Computed values

r2SCAN+rVV10 run on LaMo6Te8 (R-3, rhombohedral) finished: CIELAB lightness L* = 72, CIELAB a* = -2, CIELAB b* (+ yellow, − blue) = -1, CIE 1976 a,b chroma = 3
DFT-r2SCAN run on ScZr2P3 (Pnma) finished: CIELAB lightness L* = 65, CIELAB a* = -2, CIELAB b* (+ yellow, − blue) = -4, CIE 1976 a,b chroma = 4
DFT-r2SCAN run on Ta4Ga2C (Pbam, orthorhombic) finished: CIELAB lightness L* = 76, CIELAB a* = 1, CIELAB b* (+ yellow, − blue) = 1, CIE 1976 a,b chroma = 1
DFT-r2SCAN run on BaNb4O6 (P4/mmm, tetragonal) finished: CIELAB lightness L* = 71, CIELAB a* = -2, CIELAB b* (+ yellow, − blue) = 12, CIE 1976 a,b chroma = 13
DFT-r2SCAN run on SrInSn2 (P4/mmm, tetragonal) finished: CIELAB lightness L* = 88, CIELAB a* = -3, CIELAB b* (+ yellow, − blue) = 3, CIE 1976 a,b chroma = 4
DFT-r2SCAN run on Sc3TiIr4 (P4/mmm, tetragonal) finished: CIELAB lightness L* = 75, CIELAB a* = 7, CIELAB b* (+ yellow, − blue) = 5, CIE 1976 a,b chroma = 8
DFT-r2SCAN run on Ca2MgNi2 (Immm, orthorhombic) finished: CIELAB lightness L* = 81, CIELAB a* = -1, CIELAB b* (+ yellow, − blue) = 0.00, CIE 1976 a,b chroma = 1
DFT-r2SCAN run on CaLa5Ir4 (C2/m, monoclinic) finished: CIELAB lightness L* = 75, CIELAB a* = -1, CIELAB b* (+ yellow, − blue) = -1, CIE 1976 a,b chroma = 1
DFT-r2SCAN run on Ag7Al3 (Pm, monoclinic) finished: CIELAB lightness L* = 88, CIELAB a* = 1, CIELAB b* (+ yellow, − blue) = 2, CIE 1976 a,b chroma = 3
DFT-r2SCAN run on Nb2PtSi2 (C2/m) finished: CIELAB lightness L* = 77, CIELAB a* = 0.00, CIELAB b* (+ yellow, − blue) = 2, CIE 1976 a,b chroma = 2
DFT-r2SCAN run on Zn2Ga2Bi (I4/mmm, tetragonal) finished: CIELAB lightness L* = 94, CIELAB a* = 0.00, CIELAB b* (+ yellow, − blue) = 0.00, CIE 1976 a,b chroma = 1
DFT-r2SCAN run on SrAg2AlS4 (I222, orthorhombic) finished: CIELAB lightness L* = 45, CIELAB a* = 3, CIELAB b* (+ yellow, − blue) = -3, CIE 1976 a,b chroma = 4
DFT-r2SCAN run on BaMgRhIn2 (P4/mmm, tetragonal) finished: CIELAB lightness L* = 75, CIELAB a* = -1, CIELAB b* (+ yellow, − blue) = -6, CIE 1976 a,b chroma = 6
DFT-r2SCAN run on Zr4BS3 (Cmmm, orthorhombic) finished: CIELAB lightness L* = 75, CIELAB a* = 1, CIELAB b* (+ yellow, − blue) = 14, CIE 1976 a,b chroma = 14
DFT-r2SCAN run on LiHfPd6 (P4/mmm, tetragonal) finished: CIELAB lightness L* = 79, CIELAB a* = -4, CIELAB b* (+ yellow, − blue) = -5, CIE 1976 a,b chroma = 6
DFT-r2SCAN run on ZrMnFeP2 (I-4m2, tetragonal) finished: CIELAB lightness L* = 71, CIELAB a* = 2, CIELAB b* (+ yellow, − blue) = 1, CIE 1976 a,b chroma = 2
DFT-r2SCAN run on Cr2IrC (P63/mmc, hexagonal) finished: CIELAB lightness L* = 85, CIELAB a* = -1, CIELAB b* (+ yellow, − blue) = -1, CIE 1976 a,b chroma = 1
DFT-r2SCAN run on CuZn2In (P21/m, monoclinic) finished: CIELAB lightness L* = 93, CIELAB a* = -1, CIELAB b* (+ yellow, − blue) = 0.00, CIE 1976 a,b chroma = 1
DFT-r2SCAN run on TaV5C4 (C2/m) finished: CIELAB lightness L* = 78, CIELAB a* = -2, CIELAB b* (+ yellow, − blue) = 3, CIE 1976 a,b chroma = 4
DFT-r2SCAN run on ScIr2Si4 (Pnma) finished: CIELAB lightness L* = 72, CIELAB a* = -2, CIELAB b* (+ yellow, − blue) = 0.00, CIE 1976 a,b chroma = 2
DFT-r2SCAN run on Pd8Bi4S (Pmm2, orthorhombic) finished: CIELAB lightness L* = 81, CIELAB a* = 0.00, CIELAB b* (+ yellow, − blue) = 4, CIE 1976 a,b chroma = 4
DFT-r2SCAN run on RhZnIn (Cmcm, orthorhombic) finished: CIELAB lightness L* = 70, CIELAB a* = 12, CIELAB b* (+ yellow, − blue) = 4, CIE 1976 a,b chroma = 13
DFT-r2SCAN run on CaY2Ag2 (P4/mbm, tetragonal) finished: CIELAB lightness L* = 82, CIELAB a* = -1, CIELAB b* (+ yellow, − blue) = 14, CIE 1976 a,b chroma = 14
DFT-r2SCAN run on CaLaPtSi3 (Fmmm, orthorhombic) finished: CIELAB lightness L* = 75, CIELAB a* = -3, CIELAB b* (+ yellow, − blue) = 5, CIE 1976 a,b chroma = 5